DFT results

According to r2SCAN meta-GGA, a sheet of ordered WS1.5Se0.5 (Cm) (1-layer-thick film) (remark: doubtful) has an ionization potential of 5.51 eV. At the HSE06@PBE level, a (001)-oriented surface of theta-Al2O3 (d_slab = 22.0 Å) shows an ionization potential of 7.91 eV. According to DFT (PBEsol), the (11-20) surface of BaCa2Sb2 (P-3m1) (5.1 Å film) has an ionization potential of 3.30 eV. According to DFT-LDA, the (10-10) surface of wurtzite MgTe (P63mc) (4.0 Å film) has an ionization potential of 6.09 eV. At the DFT (PBEsol) level, the (11-20) surface of AlInO3 (R3c) (7.7 Å film) shows an ionization potential of 6.62 eV. At the HSE06 hybrid DFT level, the (110) surface of rock-salt MgSe (Fm-3m) (11.7 Å film) shows an ionization potential of 5.57 eV. Experiment gives SnS2 (P-3m1) an ionisation energy of 6.44 eV (single crystal, 300 K, slight surface contamination, possible band bending, XPS). According to HSE06@PBE, a sheet of berndtite (SnS2) (P-3m1) (number of layers: 4) has an ionization potential of 7.16 eV. At the r²SCAN+rVV10 level, a (11-20)-oriented surface of InBP2 (R3m) (d_slab = 7.3 Å) shows an ionization potential of 5.20 eV. At the LAK level, a sheet of Mo4SeS5Te2 (remark: doubtful) shows an ionization potential of 5.63 eV. According to DFT (PBE), a (010)-oriented surface of GeSi2N4 (P21/m) (d_slab = 4.4 Å) has an ionization potential of 5.79 eV. At the AM05 level, a sheet of ZrPI (P3m1) (2 layers) (remark: doubtful) shows an ionization potential of 6.26 eV. According to DFT (PBEsol), a (100)-oriented surface of ordered In0.5Ga0.5Sb (Pmn21) (d_slab = 8.9 Å) has an ionization potential of 4.80 eV. According to DFT (PBEsol), a sheet of SiP has an ionization potential of 5.76 eV. At the DFT-LDA level, a (010)-oriented surface of Cd2HgSTe2 (Imm2) (d_slab = 8.9 Å) shows an ionization potential of 5.27 eV. At the TPSS level, a (110)-oriented surface of ordered Hf0.5Zr0.5O2 (I41/a) (d_slab = 3.6 Å) shows an ionization potential of 6.08 eV. According to DFT (PBE), a sheet of ordered NiCl1.5Br0.5 (C2/m) (number of layers: 2) has an ionization potential of 6.39 eV. Experimentally, TiO2 (phase not stated) has an ionisation energy of 7.3 eV. According to DFT-LDA, the (010) surface of brookite TiO2 (Pbca) (4.6 Å film) has an ionization potential of 8.40 eV. At the r2SCAN meta-GGA level, a (110)-oriented surface of chalcopyrite MgSiAs2 (I-42d) (d_slab = 10.5 Å) shows an ionization potential of 5.40 eV. According to DFT-LDA, a sheet of BAs (P63/mmc) (number of layers: 2) has an ionization potential of 5.18 eV. According to HSE06 hybrid DFT, a (11-20)-oriented surface of SrAlSnH (P3m1) (d_slab = 8.9 Å) has an ionization potential of 4.10 eV. At the DFT (PBE) level, a (10-10) film of AlN (approximately 14 Å thick, with Ga on the outermost Al sites) shows an ionization potential of 5.87 eV. According to HSE06@PBE, a (010)-oriented surface of ordered Sn0.5Ge0.5O2 (P21/c) (d_slab = 7.0 Å) has an ionization potential of 9.38 eV. According to PBE+D4, a (100)-oriented surface of γ-P3N5 (d_slab = 5.2 Å) has an ionization potential of 6.93 eV. According to DFT-LDA, a (010)-oriented surface of TlAlPAs (Pm) (d_slab = 6.2 Å) has an ionization potential of 5.29 eV. According to r2SCAN meta-GGA, a (110)-oriented surface of tetragonal AgInSe2 (d_slab = 8.6 Å) has an ionization potential of 5.90 eV. According to HSE06@PBE, a (11-20)-oriented surface of ordered ZnS0.5Se0.5 (P3m1) (d_slab = 7.9 Å) has an ionization potential of 6.74 eV. At the r²SCAN+rVV10 level, a (010)-oriented surface of ScCu3In2O6 (C2/m) (d_slab = 9.8 Å) shows an ionization potential of 4.37 eV. According to r²SCAN+D3(BJ), a sheet of HfSeTe (P3m1) (number of layers: 2) has an ionization potential of 4.92 eV. According to PBE+D3(BJ), a sheet of ordered In0.5Ga0.5S (P-3m1) (number of layers: 4) has an ionization potential of 5.73 eV. According to DFT (PBEsol), a (11-20)-oriented surface of ordered Mg0.2Zn0.8S0.2Se0.8 (R3m) (d_slab = 6.0 Å) has an ionization potential of 5.77 eV. According to DFT-LDA, a (001) film of AgCl (approximately 11 Å thick, with Li on the outermost Ag sites) has an ionization potential of 5.63 eV. According to r²SCAN+D4, a (100)-oriented surface of ordered Ga0.8Al0.2P0.2As0.8 (Imm2) (d_slab = 8.0 Å) has an ionization potential of 5.37 eV.